1. CsVS2 [C2/c, no. 15]: r2SCAN+rVV10 shifted to the HSE06 gap refractive index at long wavelengths 2.25, electronic permittivity 5.07, refractive index at 589 nm 2.45, birefringence at long wavelengths 0.578, birefringence at 589 nm 0.717, onset of direct absorption at 1 per μm 1.80 eV
2. Sr2GaO3Br [P4/nmm]: r2SCAN+rVV10 shifted to the HSE06 gap refractive index at long wavelengths 1.89, electronic permittivity 3.56, refractive index at 589 nm 1.92, birefringence at long wavelengths 0.006, birefringence at 589 nm 0.006, Abbe number 38
3. OsCl2F3 [P-1, no. 2]: r2SCAN+rVV10 shifted to the HSE06 gap refractive index at long wavelengths 1.97, electronic permittivity 3.89, refractive index at 589 nm 2.13, birefringence at long wavelengths 0.329, birefringence at 589 nm 0.432, onset of direct absorption at 1 per μm 2.61 eV
4. Sr5O(PO4)3 [P63/m]: r2SCAN shifted to the HSE06 gap refractive index at long wavelengths 1.63, electronic permittivity 2.66, refractive index at 589 nm 1.65, birefringence at long wavelengths 0.015, birefringence at 589 nm 0.021, Abbe number 42
5. NaLiInF5 [C2/c, no. 15]: r2SCAN shifted to the HSE06 gap refractive index at long wavelengths 1.39, electronic permittivity 1.94, refractive index at 589 nm 1.40, birefringence at long wavelengths 0.012, birefringence at 589 nm 0.012, Abbe number 83
6. Pd(O2)Cl2 [P-1]: r2SCAN+rVV10 shifted to the HSE06 gap refractive index at long wavelengths 1.89, electronic permittivity 3.56, refractive index at 589 nm 1.95, birefringence at long wavelengths 0.328, birefringence at 589 nm 0.380, Abbe number 17
7. Ag2CdSiSe2S2 [C2, no. 5]: r2SCAN shifted to the HSE06 gap refractive index at long wavelengths 2.48, electronic permittivity 6.15, refractive index at 589 nm 2.70, birefringence at long wavelengths 0.057, birefringence at 589 nm 0.085, onset of direct absorption at 1 per μm 1.91 eV
8. BaMg2H6 [P4/mmm, no. 123]: r2SCAN shifted to the HSE06 gap refractive index at long wavelengths 1.85, electronic permittivity 3.44, refractive index at 589 nm 1.91, birefringence at long wavelengths 0.036, birefringence at 589 nm 0.043, Abbe number 22